Computed values

- hexagonal Sn$_3$Ge$_3$N$_8$ [P-6], (0001) biaxial strain, ε = -1%: SevenNet-l3i5 (machine-learned potential) V/N 14.6 Å³ per atom
- monoclinic indium(II) selenide [C2/m], +0.75% strain applied along the [010] axis: PBE+D3(BJ) lowest zone-center optical phonon frequency (negative if imaginary) 51.08 cm⁻¹